DFT results

transition-state theory on rev-vdW-DF2//r2SCAN+rVV10 (no better than guessing on published processes) run on Mo(110) (bare) against a-Si3N4 terminated by NH2 at 4.3 per nm² and NH at 4.3 per nm², initial uptake of bis(tert-butylimido)bis(dimethylamido)molybdenum after the inhibitor aniline (100 Pa; a full layer wherever it stays), precursor at 10 Pa (remark: this method missed its lab check on sticking probabilities; first steps on ideal surfaces, not a film's selectivity; one patch of a glass that a learned potential made; the slab has a lower form; this approach missed its lab check on selectivity; uptake on Mo(110) is rough) finished: log10(R_Mo(110)/R_Si3N4) for uptake at 150 °C = -13.7, log10(R_Mo(110)/R_Si3N4) for uptake at 250 °C = -11.3, log10(R_Mo(110)/R_Si3N4) for uptake at 350 °C = -9.7